Simulation summary

crystal	functional	remark	result
Zr-site Cu in free-standing 1T-ZrS2 single layer	r2SCAN+rVV10	a further charge may be stable	lowest-energy charge state for a mid-gap Fermi level -1 e
O adsorbed on free-standing single-layer h-BN	HSE	-	lowest-energy charge state for a mid-gap Fermi level 0.00 e; q_max (stable charge states) 0.00 e; lowest accessible stable charge state q -1 e
isolated nickel adatom on an unsupported 2H-MoS2 monolayer	dielectric-dependent range-separated hybrid r2SCAN	-	lowest-energy charge state for a mid-gap Fermi level 0.00 e; q_max (stable charge states) 1 e; lowest accessible stable charge state q 0.00 e
adatom of S on the Se face of free-standing Janus 2H-MoSSe monolayer	dielectric-dependent range-separated hybrid r2SCAN	a charge is only barely stable	lowest-energy charge state for a mid-gap Fermi level 0.00 e; q_max (stable charge states) 0.00 e; lowest accessible stable charge state q -1 e